Calculated properties

1. TlInTe (P3m1): r2SCAN+rVV10 magnetization M 0.0 μB per atom
2. Ca3Pt2Zn2P4 (P-3m1): r²SCAN magnetization M 0.0 μB per atom
3. YZn3P3 (Cmcm): r²SCAN magnetization M 0.0 μB per atom
4. Cd1 Cu2 S2 Si1 Te2 (No. 42): r2SCAN+rVV10 magnetization M 0.0 μB per atom